According to r²SCAN, an O atom (bonded to 2 In and 2 Ga; to 1 In and 2 Ga without the defect; 2.61 Å from the defect) at interstitial H (charge -1; as H on metal; nearest metals Ga at 1.5 Å, Zn at 2.7 Å, Ga at 2.8 Å, Ga at 3.0 Å and In at 3.0 Å) in a-InGaZnO4 (low density, 5.24 g/cc) (remark: such values missed their lab check; a learned potential made the glass; usually not the lowest form at this charge) has a ¹⁷O NMR quadrupolar coupling parameter C_Q of -2.53 MHz and an electric-field-gradient (EFG) asymmetry η of 0.17.
At the r2SCAN+rVV10 level, SiMe3Cl adsorbed on hydroxylated α-Al2O3(0001), with 15.3 bridging OH per nm² (coverage 0.73 per nm², intact) shows an adsorbate net charge from Bader analysis of 0.01 e and an E_vac(after adsorption) − E_vac(before adsorption) of -0.15 eV.
At the HSE06 on r2SCAN+rVV10 geometries level, yttrium-doped Hf0.5Zr0.5O2 in the polar Pca2_1 phase, Y on 12.5% of cation sites with compensating V_O on 3.12% of O sites ((001) film, equibiaxial strain -2%, one SQS realization, cell contents Hf14Zr14Y4O62) (remark: not checked against measurements) shows a calculated band gap (counting any defect levels) of 5.40 eV.
At the TASK on r2SCAN geometries level, F-43m GaAs containing 8.1×10²⁰ cm⁻³ of Ge_As defects (3.7% of As sites) (neutral dopants in a periodic supercell, undoped r2SCAN lattice parameters, without SOC) (remark: the same calculation in HSE06 missed its lab check) shows a doping-induced increase in optical bandgap of 0.362 eV, an optical effective mass of holes m*_opt of 0.402 m_e and a bare plasma frequency ωp of 1.67 eV.
According to PBEsol ΔSCF on r2SCAN+rVV10 geometries, a C atom (bonded to N and 2 C) of intact adsorbed aniline on bare cubic TaN(100), distorted (coverage 0.65 per nm²) (remark: not checked against measurements; the thin slab distorts; the surface is metastable, as it has a lower form; the slab is probably too thin, so it may be 0.4 eV off) has a core-level C 1s binding-energy shift (relative to C bonded to N and 2 C in gaseous aniline, after adding the adsorbate-free surface's work function) of -2.22 eV.
At the rev-vdW-DF2//r2SCAN+rVV10 level, CF2(ads) on a-SiO2, Si-CH3 site density 4.1 /nm² (coverage 0.69 per nm², reacted: CHF2 (with H from the surface, on C)) (remark: not checked against measurements; one small patch, and a learned potential made the glass; other products may be lower) shows a reactive chemisorption energy, gas-phase reference (negative = exothermic) of -2.65 eV.
According to r2SCAN+rVV10//rev-vdW-DF2, the dissociation of adsorbed Al(N(CH3)2)3Br into adsorbed Al(N(CH3)2)3 and Br on Al-terminated Al3Ta(110) (remark: this method puts whole depositions too far uphill) has a reaction energy with each species adsorbed separately of -0.43 eV.
At the HSE06 on r2SCAN geometries level, an O atom (bonded to 4 Zn; 2.85 Å from the defect) at an O vacancy holding two H (charge 0; as two H on metals; the missing O was bonded to 1 In and 3 Zn; nearest metals Zn at 2.0 Å, Zn at 2.1 Å, In at 2.4 Å, Zn at 2.6 Å and Zn at 2.6 Å) in non-crystalline In-Zn oxide of metal composition In:Zn = 1:5 (remark: such values missed their lab check; a learned potential made the glass) shows a ¹⁷O NMR quadrupolar coupling parameter C_Q of 1.67 MHz.
At the scalar-relativistic CCSD(T) level, an isolated pair of neutral Si and Ag atoms (lowest electronic state found, relative to the separate atoms) (remark: not checked against measurements) shows an interaction energy at a separation of 0.5 Å of 1227.5 eV, an interaction energy at a separation of 0.6 Å of 703.7 eV, an interaction energy at a separation of 0.7 Å of 430.7 eV, an interaction energy at a separation of 0.9 Å of 167.2 eV, an interaction energy at a separation of 1 Å of 101.9 eV and an interaction energy at a separation of 1.1 Å of 62.80 eV.
According to BEEF-vdW on rescaled rev-vdW-DF2 geometries, Al(111) with one top-layer Al atom replaced by Co (remark: the same calculation in rev-vdW-DF2 missed its lab check on pure metals; a lower magnetic state may have been missed; reference state: a lower magnetic state may have been missed) has a segregation energy relative to the equivalent site 4.7 Å below the surface (negative if this site is favored) of 0.26 eV.
According to r2SCAN+rVV10//rev-vdW-DF2, the reaction MoBr* + H* → Mo* + HBr* on Mo/N-terminated β-Mo2N(001) (remark: this method puts whole depositions too far uphill) has a reaction energy with each species adsorbed separately of 2.65 eV.
At the HSE level, an O vacancy near the interface of Al2O3 on 4H-SiC(0001) (2.2 Å into the amorphous Al2O3 from interface 2, the C face, (000-1), of 4H-SiC against Al2O3, at a site bonded to 3 Al) (remark: one site in one model; includes a wider rearrangement of the stack; not converged with the cell's size; a lower structure may be missing; this method missed its lab check) shows a U_eff (q = +1) of -0.01 eV.